Computed values

rhombohedral Ti4Pt (#166) | r2SCAN | near-Fermi-level density of states (DOS, window half-width ≈ 0.2 eV) 1.240 states/eV per atom | unscreened plasma energy averaged over polarisation directions 3.653 eV | free-carrier plasma energy in the ab plane 3.901 eV | direction-averaged ρλ 10.63 10⁻¹⁶ Ω m² | basal-plane ρλ 8.996 10⁻¹⁶ Ω m² | ρλ product along [001] 16.72 10⁻¹⁶ Ω m²
cubic Tl2VF6 (#225), +0.8% uniaxial strain along [111] | PBEsol (remark: doubtful: the average over energy may be far from the value at the Fermi level itself, and can even change the other way) | near-Fermi-level density of states (DOS, window half-width ≈ 0.2 eV) 0.871 states/eV per atom
monoclinic ordered Mg0.5Cd0.5S0.25Te0.75 (#8) | r2SCAN+D3(BJ)-ATM | calculated Eg (direct) 1.738 eV
rhombohedral Ba2AuP (#166) | r2SCAN (remark: doubtful) | harmonic average of the effective mass of holes over crystal directions 1.132 m0
rhombohedral YSc2In2N5 (#166), -2.25% biaxial strain in the (0001) plane | r2SCAN (remark: without LO-TO splitting) | top zone-centre optical mode 649 cm-1
rhombohedral RuAg4 (#166), on the lattice of RuPt4 | HISS | near-Fermi-level density of states (DOS, window half-width ≈ 0.2 eV) 0.271 states/eV per atom | spin polarization ratio near the Fermi energy -14.43 %
orthorhombic Sc2Se2Te (#71) | MACE-MPA-0+D3(BJ) (machine-learned potential) (remark: without LO-TO splitting) | top zone-centre optical mode 229 cm-1
hexagonal ordered Cs0.5Rb0.5LuO2 (#187) | PBEsol | E_form -2.72 eV/atom
glaserite-type K3LuV2O8 | PBEsol | minimum optical phonon frequency ω_min at the Γ point (imaginary modes negative) 24.25 cm-1
cubic TaRhCo4 (#216) | r2SCAN+rVV10 | volume 12.2 Å³ per atom
alpha-NSe | rev-vdW-DF2 | calculated Eg (direct) 1.572 eV
trigonal Mg5ZnO6 (#164), +0.75% biaxial strain in the (0001) plane | PBEsol (remark: without LO-TO splitting) | top zone-centre optical mode 666 cm-1
Si6GeCSn4 (C2) | r2SCAN | volume 22.7 Å³ per atom
tetragonal NaSr2AsO (#123) | WC | volume 22.4 Å³ per atom
rhombohedral ordered Sn0.4Ge0.6Se0.2Te0.8 (#160), -2.4% biaxial strain in the (11-20) plane | r2SCAN+rVV10 | strain along the (11-20) plane normal 1.170 %
orthorhombic Ag2HgSiSe4 (#31) | TASK | harmonic average of the effective mass of holes over crystal directions 0.758 m0